According to r2SCAN+U, with Eu²⁺ and U = 5 eV, EuF2 (Pnma) has a r2SCAN+U energy of the lowest unoccupied 4f state of 15.3 eV and a top of the occupied 4f states (r2SCAN+U) of 4.4 eV.

At the r2SCAN+U, with Eu²⁺ and U = 5 eV level, EuSO4 (europium(II) sulfate) (No. 63) shows a r2SCAN+U energy of the lowest unoccupied 4f state of 13.5 eV and a top of the occupied 4f states (r2SCAN+U) of 2.6 eV.